orthorhombic VOCl (vanadium oxymonochloride) (Pmmn); rVV10 (remark: in its own antiferromagnetic order); net magnetization 0.00 μ_B/atom
cubic strontium titanium oxide (Pm-3m); BLYP; bulk modulus K 161 GPa; vs experimental value: bulk modulus 172.03 GPa (perovskite, cubic, 298 K, isothermal, from single-crystal elastic constants, ultrasonic pulse)